DFT results

With r2SCAN on r2SCAN+rVV10 geometries, we obtain for an N atom (in C3H10NSi; bonded to H and Si, and to Hf of the surface) of reacted SiMe3(NHSiMe3) (split into C3H9Si (on O) and C3H10NSi (on Hf)) on pristine monoclinic HfO2(-111) (coverage = 0.76/nm2) (remark: other products may be lower) a net Bader charge of the nitrogen atom in the ground state of -1.76 e, a final-state partial charge on N from Bader analysis, including the charge of the core hole of -1.46 e and an adsorbate Bader electron gain in the core-hole state (overstates charge transfer) of 0.28.

With scalar-relativistic r2SCAN, we obtain for the Ca–La pair (neutral atoms, isolated) (most stable electronic state found) an energy difference ΔE between the second-lowest and lowest electronic configurations found at a separation of 0.25 Å of 0.34 eV, an energy difference ΔE between the second-lowest and lowest electronic configurations found at a separation of 0.4 Å of 0.99 eV, an energy difference ΔE between the second-lowest and lowest electronic configurations found at a separation of 0.5 Å of 0.71 eV, an energy difference ΔE between the second-lowest and lowest electronic configurations found at a separation of 1 Å of 0.45 eV, an energy difference ΔE between the second-lowest and lowest electronic configurations found at a separation of 1.1 Å of 0.47 eV and an energy difference ΔE between the second-lowest and lowest electronic configurations found at a separation of 1.2 Å of 0.38 eV.

Calculations on the band of the umbrella of CH3 bonded to N (4 modes per cell) at the reacting site after the step O-H* + HfCp(NMe2)3 → O-Hf(C5H5)(NMe2)2* + HNMe2 on α-cristobalite SiO2(101) surface with 4.9 single silanol groups per nm² (cell area 1.6 nm²) with r2SCAN+rVV10 (remark: such values missed their lab check in r2SCAN+rVV10; the product may have lower forms) yield a harmonic band position averaged over modes with intensities as weights of 1444 cm⁻¹ and a harmonic band position after H → D exchange of 1078 cm⁻¹.

Calculations on a nearest-neighbor F_i–H_i pair in IGZO (P2/m) (ordered-cation model, N↑ − N↓ equivalent to 2 μB at q = +2 and 1 μB at q = +1) with DD-r2SCAN (remark: the same atoms are lower as another defect; such values missed their lab check) yield a vertical optical emission energy, conduction band to defect, charge +2 before capture of 2.09 eV and a vertical valence-band-to-defect transition energy, initial charge +2 of 1.99 eV.